DFT results

compound & symmetry & case & theory & remark & result \\
\hline
3C-carborundum & F-43m & vacant Si site, 3C polytype, charge +1, spin 1/2, about C2v symmetry, nucleus: C with 3 Si at 1.84 to 1.85 Å, with the most spin, mean of 2 alike & DD-PBE0 on HSE06 geometries & a lower, rearranged state exists; the state is in doubt; may be spin-contaminated & A_iso(¹³C) 89.7 MHz; dipolar part of the ¹³C hyperfine interaction, (A∥ − A_iso)/2 53.7 MHz; net unpaired spin inside the atomic Voronoi polyhedron 0.634 electrons \\
C (carbon) & Fd-3m & substitutional Mg atom, charge 0, spin 1, about C3v symmetry, nucleus: C with 4 C at 1.53 to 1.55 Å, 2.3 Å from the atom with the most spin, mean of 9 alike & HSE06 & - & A_iso(¹³C) 13.2 MHz; dipolar part of the ¹³C hyperfine interaction, (A∥ − A_iso)/2 2.48 MHz; net unpaired spin inside the atomic Voronoi polyhedron 0.036 electrons; s-projected spin magnetization within the atom's PAW sphere 0.004 electrons; PAW-sphere p spin population of the atom 0.024 electrons \\